First-principles data

r2SCAN on HSE06 geometries predicts that O on N's site next to O on N's site in wurtzite AlN (P63mc) (charge +1, spin 1/2, about Cs symmetry, nucleus: Al with 4 N at 1.88 to 1.90 Å, 3.12 Å from the atom with the most spin) (remark: this charge is never the stable one) has a ²⁷Al nuclear quadrupole coupling constant (NQCC) of 1.52 MHz and an atomic spin population (Voronoi partitioning) of 0.010 electrons.

HSE gives a Ni interstitial in α-Al2O3 (charge -1, spin 1/2, about C1 symmetry, nucleus: Al with 5 O at 1.83 to 2.07 Å and 1 Ni at 2.28 Å, 2.28 Å from the atom with the most spin) (remark: this charge is never the stable one) a ²⁷Al nuclear quadrupole coupling constant (NQCC) of -11.4 MHz, an EFG asymmetry (Vxx − Vyy)/Vzz of 0.66, an atomic spin population (Voronoi partitioning) of 0.120 electrons, a s-projected spin magnetization within the atom's PAW sphere of 0.047 electrons, a p contribution to the site's PAW-sphere spin magnetisation of 0.029 electrons and an integrated d spin density inside the atomic PAW sphere of 0.007 electrons.